Simulation summary

Compound, Space group, Case, Functional, Remark, Result
Au3VSSe3, No. 160, -, MN12-L, doubtful: the gap is so narrow that the bands may be inverted, electron effective mass 0.46 m_e
SnSb2Te4, No. 166, +2.4% biaxial strain in the (0001) plane, HISS, -, calculated energy band gap 0.5 eV
LaH2I, No. 166, +3% shear strain between [11-20] and [1-100], HSE06+D3(BJ), -, calculated energy band gap 3.0 eV
Nb2Co, No. 140, -3% biaxial strain in the (110) plane, r²SCAN, -, electronic DOS in a window of about ±0.2 eV centered on the Fermi energy 0.862 states/eV per atom; strain energy per atom 22.54 meV atom⁻¹; half-trace of the in-plane stress tensor (compression negative) -8.361 GPa
ZnCuSn2P3Sb, No. 1, -, HSE06, -, mean atomic volume 24 Å3/atom
LaCuO2, No. 194, +1% biaxial strain in the (0001) plane, PBE0, -, calculated energy band gap 4.6 eV
Zn6SeTe5, No. 156, -, GGA-PBEsol, -, Debye temperature from elastic constants 228.0 K
Ag2CdI4, I-42m, +1.2% biaxial strain in the (100) plane, r²SCAN, -, strain energy per atom 0.473 meV atom⁻¹; half-trace of the in-plane stress tensor (compression negative) 0.163 GPa